compound, space group, system, theory, remark, result
amorphous In-Ga-Zn oxide (In:Ga:Zn = 1:2:1), -, "In atom (bonded to 6 O; 2.84 Å from the defect) at interstitial H (charge +1; as a hydroxyl; nearest metals In at 2.6 Å, Zn at 2.7 Å, In at 2.8 Å, Zn at 2.9 Å and In at 3.0 Å)", r²SCAN, "not checked against measurements; a learned potential made the glass; without the cell's charged background, about 0.2 eV higher per unit of positive charge; with the core hole its sign may differ", "initial-state ΔBE(In 1s) vs. the In mean in the defect-free film -0.17 eV; In 1s binding energy shift in the initial-state approximation, relative to the same atom without the defect 0.20 eV"
diamond-cubic Ge, Fd3̄m, "manganese interstitial (Mnᵢ), at the measured lattice, charge +2, spin 5/2, about Td symmetry, nucleus: Ge with 4 Ge at 2.44 to 2.45 Å, 4.71 Å from the atom with the most spin, mean of 12 alike", PBEsol on HSE06 geometries, -, integrated spin magnetization in the atom's Voronoi volume 0.009 electrons
gaseous SBr, -, name: sulfur monobromide, binary-encounter-Bethe (BEB) theory on Hartree-Fock orbitals with an ωB97M-V threshold, this method missed its lab check, peak electron-impact total ionization cross section (TICS) 7.41 Å²
"nitrogen-doped polar orthorhombic ZrO₂ (space group Pca2_1), N on 3.12% of anion sites, compensating V_O on 1.56% of O sites", -, "(001) film at +2% biaxial strain, Zr32O61N2 cell, uniform polarization reversal with oxygen crossing the cation planes, through Pbcm", DFT-LDA, the same calculation in r2SCAN+rVV10 missed its lab check; real films switch at far lower fields, "E_c (intrinsic, max. path slope, forward) 15.7 MV/cm; intrinsic E_c from the steepest slope of the path (backward) 14.7 MV/cm"
HfO₂ (amorphous) contacted on both sides by TiN(001), -, Ti atom (bonded to 6 N at 2.08 to 2.37 Å; bonded to the added N; in the electrode's outer plane) at N on O's site (2.4 Å into the amorphous HfO2 from the electrode's outer plane) in a stack, r²SCAN, "one small model of the interface; the stack has a lower, rebuilt form; includes a wider rearrangement of the stack", ground-state QTAIM charge of Ti 1.82 e
transition state of the gas-phase ligand exchange TiH(CH3)Cp2 + SiH4 → TiH2Cp2 + SiH3CH3, -, singlet path, ωB97X-D3(BJ), -, "imag. freq. (abs. value) 268 cm⁻¹; length of the additional Ti-Si bond between the two reactants 2.73 Å; MBO(Ti–Si) for the additional bond between reactants 1 and 2 0.45; H-H bond length, additional bond between the reaction partners 1.29 Å; Mayer bond order (MBO) of the additional H···H interaction between the reactants 0.14; Hirshfeld charge of the first reactant fragment 0.16 e"
hydroxylated monoclinic ZrO₂(1̄11) surface (4.5 bridging OH/nm²), -, "surface Zr atom (bonded to 6 O and H; 1.3 Å below the adsorbate-free surface's top heavy atom) beside intact adsorbed SiH2Cl2, coverage 0.75 per nm²", HSE06 ΔSCF on r2SCAN+rVV10 geometries, "its lab check passed, but had no case like this; its calibration, in a metal, may not carry over; at best metastable, as a reacted form is lower; a bond of the surface opens; less sure for a transition metal in a compound", "Zr 3d5/2 core ionization energy (relative to the vacuum level of the surface with no adsorbate, calibrated using one experimental peak) 186.41 eV"
a-InGaZnO₄ terminated by OH at an areal density of 6.9 nm⁻², -, "band of the bend of OH bonded to Ga and In (the higher in wavenumber of 2 such; one mode per cell) at the reacting site before the step O-H* + Si2Cl6 → O-Si(SiCl3)Cl2* + HCl (SiCl3 = trichlorosilyl), 1.2 nm² cell", GGA-PBEsol, "not checked against measurements; one small patch, and a learned potential made the glass", IR intensity per cell with the field normal to the surface 6.4 km/mol
"Te-substituted BP (F-43m, P-site dopant fraction 3.12%, dopant concentration 1.3×10²¹ cm⁻³)", -, "periodic array of neutral dopants, at the undoped r2SCAN lattice, no spin-orbit coupling", HSE06 on r2SCAN geometries, not checked against measurements, E_F − E_CBM 0.307 eV
the aqueous cleavage of the Si-Br bond of Si(SiH3)3-Br (a cluster model of silicon after a halogen's etch) by HF, -, "3 further explicit waters, etchant at 1 mol/L, associative path", r2SCAN-D4/SMD//B3LYP-D4, "this method missed its lab check; no saddle was found, so a constrained structure stands in for it", Gibbs free energy of TS2 (Si–Br bond cleavage) relative to the separated reactants at 25 °C 4.8 kJ/mol
wurtzite OZn, -, "nitrogen–vacancy defect pair (N_O–V_Zn), net spin 1 μB at charge 0 and 2 μB at charge -1, in a metastable form at charge 0", DD-r2SCAN + one-dimensional multiphonon theory with HSE06 coupling, "one charge is never the lowest (negative U); may be a broken-symmetry spin state; the carrier's state changes on the way, so the curve is extrapolated; the carrier changes its orbital on the way; from an extrapolated curve; such values missed their lab check badly, and real capture can be far faster", "direct multiphonon electron capture cross-section at room temperature, charge state 0 6.3e-20 cm²"
shorted thin-film capacitor of wurtzite-structured Al₀.₆₇Sc₀.₃₃N(0001) with Ti-terminated TiN(111) as top and bottom electrodes, -, "8 cation planes thick, ordered alloy with zigzag chains of the rarer cation, rock-salt TiN strained to fit the film, single domain, with Mg in place of all the outermost cations at its top interface, polarized toward the top interface", LDA on r2SCAN+rVV10 geometries, not checked against measurements; the electrode is strained by up to 5.6%; an interface reacted, out-of-plane electric field E_film (negative if opposed to the polarization P) 2.9 MV/cm
Si₃Ge (space group P-4m2) in which Mn replaces 6.25% of the Ge atoms (7.5×10²⁰ cm⁻³), -, "ordered alloy, periodic array of neutral dopants, at the undoped r2SCAN lattice, no spin-orbit coupling", TASK on r2SCAN geometries, not checked against measurements; its carriers are neither clearly free nor bound; the valence band edge is ill-defined, "band center of the minority-spin Mn d impurity band in the conduction band relative to E_VBM 1.93 eV; onset of the minority-spin Mn d-derived conduction-band states above the VBM 1.20 eV; top of the minority-spin-channel Mn d band inside the conduction band, referenced to the VBM 3.25 eV; occupation of the minority-spin Mn d state in the CB 0.0 %; on-site Mn contribution to the minority-channel Mn d state in the conduction band 42 %"
diffusion of the pair of substitutional Cu and a vacancy on Ti sites along the Σ13 (510)[001] symmetric tilt grain boundary in rock-salt TiN, -, -, RPBE, not checked against measurements, "migration energy barrier in the [001] direction 2.56 eV; migration energy barrier in the [15̄0] direction 3.44 eV; lowest-direction migration energy relative to bulk -0.05 eV; migration barrier in the easiest direction minus the bulk's, plus the segregation energy -1.43 eV"
single Y impurity in hydrogenated a-SiC with 42% H, -, "charge +1, Fermi level at mid-gap, mean over cells' lowest sites", PBEsol on r2SCAN geometries, not checked against measurements; the glass is a bond-switching model, solution energy referenced to bulk Y 0.48 eV; E_sol (ref. free Y atom) -4.14 eV
amorphous indium gallium zinc oxide with an atomic ratio of In:Ga:Zn = 3:1:1, -, "O atom (bonded to 3 In and 1 Zn; 2.70 Å from the defect) at an O vacancy holding one H (charge +1; as H on metal; the missing O was bonded to 2 In, 1 Ga and 1 Zn; nearest metals Ga at 1.7 Å, In at 2.2 Å, In at 2.3 Å, Zn at 2.7 Å and Ga at 3.2 Å)", r²SCAN, such values missed their lab check; a learned potential made the glass; includes a lasting rearrangement of the glass, ¹⁷O C_Q 2.96 MHz; asymmetry η_Q of the quadrupole coupling tensor 0.51
[Rh(C₂H₃N₃)(OH)(H₂O)₄]2+ (solvent: water), -, "octahedral, singlet, ligand bound by 1 ring N, protonated at ring N; ligand, in any protonation state: 1,2,4-triazole", B3LYP-D4/C-PCM with no outer waters, -, max. harmonic vib. freq. 3796 cm⁻¹
Bi_3 supported on the 0.5 ML (2×1) phase of O chemisorbed in the threefold hollows of W(110), -, "lowest form found, unreacted with the surface", r2SCAN+rVV10, this method missed its lab check, binding energy per atom relative to isolated adatoms (positive = bound) -0.04 eV; detachment energy of one atom to an isolated adatom -0.05 eV; energy released per atom on forming the adsorbed cluster from free gas-phase atoms (positive if exothermic) 2.96 eV
adsorbate-free β-Si₃N₄(101̄0), -, "Zr atom (in Cl2Zr; bonded to 2 Cl, and to 3 N of the surface) of reacted ZrCl4 (split into Cl2Zr (on N and Si) and 2 × Cl (on Si)), coverage 0.76 per nm²", r2SCAN ΔSCF on r2SCAN+rVV10 geometries, "not checked against measurements; other products may be lower; less sure, as electrons probably drifted into a level that the hole pulls down; less sure for a transition metal in a compound", "Zr 3d5/2 XPS peak shift in binding energy, referenced to Zr with 4 bonded Cl neighbours in ZrCl₄ vapour -1.81 eV; electronic relaxation part of the zirconium 3d5/2 XPS shift, referenced to Zr attached to 4 Cl in ZrCl₄ vapour -2.05 eV"
the reaction Ru(CH2CHCHCH2)(CO)3* → Ru(CO)3* + CH2CHCHCH2* on Ru(0001) precovered with 7.5 NH per nm², -, 1.59 nm² cell, harmonic transition-state theory on RPBE//rev-vdW-DF2, "a ligand is bound by another atom than usual; the layer has a lower arrangement that the search missed; no saddle, and the path may rise further; may be too fast, as any rise to the separated fragments isn't counted; the reactant is unbound in this method, so this means little", lg(k_fwd/s⁻¹) at 200 °C 10.4; lg(k_fwd/s⁻¹) at 300 °C 11.3; lg(k_fwd/s⁻¹) at 400 °C 11.9
solid Yb(C2H12B2N)2(thf)2 (C2H12B2N has SMILES [BH3-][N+]([BH3-])(C)C), -, "molecular crystal, space group P21/c, 4 formula units per primitive cell", rev-vdW-DF2, "this method missed its lab check on differences between like compounds; the crystal's bond lengths may be wrong, to judge by measurements; this functional's sublimation energies depend on the pseudopotentials", static sublimation energy without vibrational contributions 150.7 kJ/mol; heat of sublimation at 298 K (approximated as static energy − 2RT) 145.7 kJ/mol; energy cost of breaking up the lattice into free molecules without geometry relaxation 161.2 kJ/mol; negative of the intramolecular strain energy in the crystal -10.5 kJ/mol
the transition state of the gas-phase protolysis TiH(CH3)Cp2 + H2 → TiH2Cp2 + CH4, -, singlet path, ωB97X-D3(BJ), -, r(H–C) for the bond being formed 1.52 Å; BO_Mayer(H–C) of the forming bond 0.26
"fluorinated monoclinic HfO2(-111), with 18.3 F per nm²", -, "C atom (bonded to 2 O and C) of intact adsorbed EtCOOH, coverage 0.76 per nm²", r2SCAN+rVV10, "the surface is metastable, as it has a lower form; a bond of the surface opens", shortest C–O bond length 1.25 Å; longest C–O bond length 1.30 Å; d(C–C) 1.49 Å; height above the topmost non-hydrogen atom of the adsorbate-free surface 1.1 Å
A-type La₂O₃, -, "aluminum–vacancy defect pair (Al_La–V_O), charge -1, spin 1/2, on the O site with 4 La at a mean 2.39 Å, about Cs symmetry, nucleus: La with 7 O at 2.37 to 2.81 Å, 3.91 Å from the atom with the most spin", HSE, "hardly checked against measurements for such a metal; the orbital term is left out, and may be large; the isotropic part lacks core polarization", lanthanum-139 principal hyperfine constant closest to zero -2.71 MHz; lanthanum-139 principal hyperfine constant A_2 (second largest in magnitude) -9.73 MHz; largest-magnitude principal value of the ¹³⁹La hyperfine tensor -10.9 MHz